Q: What does r2SCAN give for the (110) surface plane of La$_4$YAu$_5$ (space group P4/mmm, #123) (film thickness 5.2 Å)?
A: The mean nearest-neighbor separation is 2.981 angstrom, the slab thickness d between the centres of the outermost atoms is 2.841 angstrom and the shortest interatomic distance d$_{min}$ is 2.843 angstrom.

Q: What does HSE06 give for the (001) surface plane of AuCuSeS$_3$ (space group P2$_1$/m, #11) (film thickness 22.9 Å)?
A: The mean nearest-neighbor separation is 2.221 angstrom, the slab thickness d between the centres of the outermost atoms is 20.96 angstrom and the shortest interatomic distance d$_{min}$ is 2.059 angstrom.

Task: estimate the r2SCAN result for the (100) surface plane of Sr$_2$Ga$_3$ (space group Fdd2, #43) (film thickness 7.8 Å).
Answer: mean nearest-neighbor separation 2.799 angstrom, slab thickness d between the centres of the outermost atoms 6.847 angstrom and shortest interatomic distance d$_{min}$ 2.453 angstrom

Task: estimate the HSE06 result for the (010) surface plane of wurtzite-derived zinc titanium nitride (film thickness 13.0 Å).
Answer: mean nearest-neighbor separation 1.913 angstrom, slab thickness d between the centres of the outermost atoms 11.44 angstrom and shortest interatomic distance d$_{min}$ 1.762 angstrom

Q: What does HSE06 give for the (110) surface of Ba2CaTeO6 (space group Fm-3m) (8.9 Å film)?
A: The mean nearest-neighbor separation is 2.108 angstrom, the slab thickness d between the centres of the outermost atoms is 8.349 angstrom and the shortest interatomic distance d$_{min}$ is 1.866 angstrom.

Task: estimate the HSE06 result for the (100) surface plane of Li$_4$OBr$_2$ (space group I4/mmm, #139) (film thickness 3.9 Å).
Answer: mean nearest-neighbor separation 2.074 angstrom, slab thickness d between the centres of the outermost atoms 2.465 angstrom and shortest interatomic distance d$_{min}$ 1.838 angstrom

Task: estimate the r2SCAN result for the (110) surface plane of TaOsSb (space group F$\bar{4}$3m, #216) (film thickness 6.5 Å).
Answer: mean nearest-neighbor separation 2.610 angstrom, slab thickness d between the centres of the outermost atoms 4.811 angstrom and shortest interatomic distance d$_{min}$ 2.528 angstrom

Task: estimate the r2SCAN result for the (11$\bar{2}$0) surface plane of SrAg$_2$Zn (space group R$\bar{3}$m, #166) (film thickness 6.8 Å).
Answer: mean nearest-neighbor separation 2.810 angstrom, slab thickness d between the centres of the outermost atoms 4.504 angstrom and shortest interatomic distance d$_{min}$ 2.650 angstrom